DFT results

VNbTa₂S₈ (Pmm2) was studied in rVV10 (remark: doubtful), where its net magnetic moment equals 0.2 μB per atom.